First-principles data

formula	symmetry	case	expt.	theory	remark	energy of formation [eV per atom]
HfZr3O8	C2/c	-	-	SevenNet-0+D3(BJ) (machine-learned potential)	-	-3.46
trigonal CdCu2GeO4	#164	-	-	DFT-PBEsol	doubtful: it includes the strain energy of another functional's geometry	-0.72
orthorhombic Si4C3Ge	#38	-	-	r2SCAN+rVV10	doubtful: it includes the strain energy of another functional's geometry	0.16
orthorhombic Fe4Ru	#69	-	-	MACE-MPA-0 (machine-learned potential)	-	0.11
WMo3N4	P3m1	P3m1 order with 12% unlike pairs	-	DFT (LDA)	-	-0.76
Ge2SnTiO6	P4mm	-	-	DFT (r2SCAN)	doubtful: it includes the strain energy of another functional's geometry	-1.77
orthorhombic ordered Mg7Al0.5Ga0.5	#38	-	-	DFT (r2SCAN)	doubtful: it includes the strain energy of another functional's geometry	0.00
rhombohedral ZrLi2TeO6	#146	-	-	DFT-PBEsol	-	-2.14
orthorhombic IrRu3O8	#65	-	-	DFT (r2SCAN)	-	-1.16
orthorhombic Zr2PbBaO6	#25	-	-	DFT (r2SCAN)	-	-3.15
trigonal SnCuIn2	#156	-	-	DFT-PBE	-	0.10
cubic ZrZnK2S4	#216	-	-	DFT-PBEsol	doubtful: it includes the strain energy of another functional's geometry	-0.96
rhombohedral YAlO3 (yttrium orthoaluminate)	#167	-	YAlO3 (perovskite, Pnma): formation enthalpy = -1813.4 kJ/mol (298 K)	DFT-PBE	-	-3.26
HgZnSe2	P3m1	-	-	DFT-PBEsol	-	-0.40
monoclinic HfCrAgS4	#10	-	-	DFT-PBEsol	-	-0.95
rhombohedral B5P3As2	#160	-	-	SCAN	-	-0.32
cubic ordered Hg0.5Cd0.5Te	#216	-	-	r2SCAN+rVV10	doubtful: it includes the strain energy of another functional's geometry	-0.32
cubic SnNiSe	#198	-	-	DFT-PBE	-	-0.34
trigonal ordered Sn0.125Si0.875C	#156	-	-	DFT-PBE	-	-0.06
trigonal TaC (tantalum carbide)	#156	-	TaC (Fm-3m): formation enthalpy = -35 kcal/mol (298 K)	vdW-DF-cx	doubtful: it includes the strain energy of another functional's geometry	0.48
trigonal Ga2NAs	#156	-	-	DFT-PBEsol	-	-0.11
ThCr2Si2-type Pd2BaAs2	#139	-	-	vdW-DF	-	-0.77
Ge5SiN8	F-43m	-	-	SevenNet-0 (machine-learned potential)	-	-0.13
orthorhombic Al7Ru2Nb3	#69	-	-	DFT-PBE	doubtful: it includes the strain energy of another functional's geometry	-0.24
tetragonal Ga4Pt4YLa	#99	-	-	DFT-PBEsol	-	-0.96
monoclinic HfGe2Si3N8	#6	-	-	DFT-PBEsol	-	-0.81
orthorhombic SnAl13Co2	#38	-	-	PET-OMat-S (machine-learned potential)	-	0.03
trigonal PtMo2TiS8	#156	-	-	DFT-PBEsol	doubtful: it includes the strain energy of another functional's geometry	-0.76
rhombohedral Al2RuB6	#166	R-3m-type order, 58% pairs of dissimilar atoms	-	DFT-PBE	-	0.00
orthorhombic RuMg3C4	#71	-	-	DFT-PBEsol	-	0.22
HgZnSeTe	R3m	-	-	DFT-PBE	-	-0.32
rhombohedral ordered Sc0.75Al0.25N	#166	-	-	DFT-PBEsol	-	-1.84